Calculated properties

## MoNO2F5 [P1, No. 1]
r2SCANh results
formation energy: -1.92 eV atom⁻¹

## YHfN2 [Fd-3m]
DFT (r2SCAN) results
formation energy: -1.98 eV atom⁻¹

## ZrRbCsTe3 [Pbcm, No. 57]
DFT (r2SCAN) results
formation energy: -1.26 eV atom⁻¹

## Bi4O4TeS [P2/m, No. 10]
hybrid DFT (HSE06) results
formation energy: -0.85 eV atom⁻¹

## Ru2BaO8 [C2/m, No. 12]
DFT (r2SCAN) results
formation energy: -1.27 eV atom⁻¹

## Sn3O4 [P42/mbc]
DFT (r2SCAN) results
formation energy: -1.57 eV atom⁻¹

## Li5BN4 [P4/mmm, No. 123]
DFT (r2SCAN) results
formation energy: -0.62 eV atom⁻¹

## Cr3KS3 [Fmmm, No. 69]
DFT (r2SCAN) results
formation energy: -0.87 eV atom⁻¹